compound & case & functional & remark & log10 of the rate constant of crossing the barrier in s⁻¹ (25 °C) & log10 of the rate constant of crossing the barrier in s⁻¹ (250 °C) & log10 of the rate constant of crossing the barrier in s⁻¹ (600 °C) \\
\hline
Si(100)-(2×1):H with one H on each dimer atom & etch step (*Si)SiCl3 → *SiCl + SiCl2(g) (SiCl2 leaving; once the site has reacted with 2 HCl), surface area of 1.18 nm² per cell & transition-state theory on ωB97M-V//r2SCAN+rVV10 with a CCSD(T) cluster correction & r2SCAN+rVV10 missed its lab check on barriers; the products lie above the transition state & -16.5 & -3.6 & 3.3 \\